Simulation summary

| Compound | Symmetry | Case | Functional | Result |
|---|---|---|---|---|
| YSi2TaO8 | I-4m2 | - | SG4 | hole mass (harmonic mean over directions) 2.439 m_e |
| NaAgLiSb | P63mc | (0001) in-plane biaxial strain of +1% | vdW-DF3-opt1 | lowest optical phonon at the zone centre (negative if imaginary) 34.77 cm⁻¹ |
| La2CdCuSi2 | P-6m2 | - | r²SCAN | density 6.036 g/cm³; mean distance to the nearest neighbour 2.742 Å; lattice constant a 4.343 Å; lattice constant c 8.589 Å; mean distance from the Cd site to its 3 nearest neighbours 2.507 Å |
| YRhPtPd | Pmmm | lattice fixed to that of ScRhPtPd | r2SCAN+SOC | density of states within about 0.2 eV of the Fermi level 0.911 states/eV per atom; mean Fermi velocity 3.776 10⁵ m/s |